DFT results

boron nitride (space group #187), neutral N vacancy (VN) (site 1 of 2), 36-atom cell by r2SCAN+rVV10 → net spin moment of the cell 1 μB, largest spin moment on one atom 0.103 μB
alpha-quartz SiO2 (space group P3121), N substituting for O, 1 in 18 by DFT (PBEsol) → net spin moment of the cell 1 μB